First-principles data

[HSE06@PBE] rhombohedral MoS2, two-dimensional structure, 3-layer-thick film: theoretical electronic band gap = 1.56 eV
[PBEsol] Ge4H, two-dimensional structure, outermost H replaced by Br: theoretical electronic band gap = 0.00 eV
[r²SCAN] WMoSe3Te (C2/m): theoretical electronic band gap = 0.72 eV
[PBEsol] CoPdAs (010) (Pnma), film thickness 3.7 Å: theoretical electronic band gap = 0.00 eV
[HSE06@PBE] 4H-ZnS (11-20), film thickness 7.7 Å: theoretical electronic band gap = 3.69 eV [experimental value: bulk ZnS (4H, P63mc): band gap = 3.85 eV]
[HSE06@PBE] HfSSe (P3m1), two-dimensional structure, 5-layer-thick film: theoretical electronic band gap = 1.41 eV
[PBEsol+D3(BJ)+SOC] hexagonal La2O3: theoretical electronic band gap = 3.75 eV [experimental value: band gap = 6.0 eV (indirect, approximate)]
[mBJ] ScTaO4 (I4_1/a): theoretical electronic band gap = 4.95 eV